First-principles data

- BaF₂I₂Pb (R-3m): RPBE CBM effective mass 0.74 m₀
- Al₂AuCuO₄ (P-6m2): LAK CBM effective mass 0.73 m₀
- AlN₃ScY (Imm2): WC (remark: doubtful) CBM effective mass 0.28 m₀
- ordered GaP₀.₂₅As₀.₇₅ (Amm2), -3% biaxial strain in the (001) plane: LDA CBM effective mass 0.05 m₀ [measured: GaP0.25As0.75 (alloy, F-43m): electron mass = 0.15 m_e (5.7e+18 carriers per cm³, 300 K, n-type, reflectivity and Faraday rotation)]
- O₆Si₂Sn (C2), -1.6% biaxial strain in the (001) plane: PBEsol CBM effective mass 0.55 m₀
- AsB₃P₂ (I-4m2), +1% uniaxial strain along [100]: LDA CBM effective mass 0.33 m₀
- AlAs₃In₂ (I-4m2): LDA CBM effective mass 0.03 m₀
- In2GaAlO6 (P-6m2): RPBE+D3 CBM effective mass 0.23 m₀
- As₂O₇W (P2₁/c): LDA CBM effective mass 1.13 m₀
- HfO₅W (Cm), +1% biaxial strain in the (100) plane, other dimensions held: PBEsol (remark: doubtful) CBM effective mass 0.73 m₀
- ordered Mg₀.₅Zn₀.₅TiO₃ (C2/c): PBEsol (remark: doubtful) CBM effective mass 2.54 m₀
- defect chalcopyrite mercury gallium selenide (I-4), -1% biaxial strain in the (110) plane: WC CBM effective mass 0.11 m₀
- tin nitride (I-43d), at 15 GPa: r²SCAN CBM effective mass 0.13 m₀
- Br₆Cs₃Y (Fm-3m), at 6 GPa: r²SCAN CBM effective mass 0.73 m₀
- Cu2ScGaO4 (P-3m1): PBE CBM effective mass 0.44 m₀
- TlAlSiO4 (P63): LDA (remark: doubtful) CBM effective mass 0.75 m₀
- lanthanum scandate (P3m1): rSCAN CBM effective mass 1.03 m₀
- BN₂Na₃ (P2₁/c): revTPSS CBM effective mass 0.44 m₀
- BaI₂PSc (P-6m2), at 6 GPa: rVV10 (remark: doubtful) CBM effective mass 0.97 m₀
- AlLaO₆PbTi (P4₂/mmc), -3% biaxial strain in the (001) plane, other dimensions held: PBEsol (remark: doubtful) CBM effective mass 1.19 m₀
- AlN₄Sc₂Y (Cm), -1.5% biaxial strain in the (100) plane: r2SCAN+rVV10 CBM effective mass 0.29 m₀
- Ba₂O₆SnTi (Amm2), +0.5% uniaxial strain along [001]: PBEsol CBM effective mass 0.43 m₀
- Mg₆S₇Zn (R-3m), -1% uniaxial strain along [0001]: r2SCAN+D3(BJ) (remark: doubtful: the result may have an error that comes from the set-up or the analysis) CBM effective mass 0.43 m₀
- ordered Ge₀.₂Si₀.₈ (R3m), +1.5% biaxial strain in the (0001) plane, other dimensions held: GFN1-xTB (tight binding) CBM effective mass 0.36 m₀